Computed values

1. Sn2InAg7Au2 [Amm2]: rVV10 D(E) averaged from about 0.4 eV below to about 0.4 eV above EF 0.307 states/eV per atom